Q: What does ωB97M-V/SMD//B3LYP-D4 with no outer waters give for aqueous [Cu(C2H4NO2)2(H2O)] (square pyramidal, doublet, ligand bound by 2 amine N and 2 carboxyl O; ligand, in any protonation state: glycinate)?
A: The Cu-O(carboxyl) bond order (Wiberg) is 0.21, the ligand amine N–Cu Wiberg bond order is 0.23 and the Wiberg bond index (WBI) of the Cu–water bond is 0.05.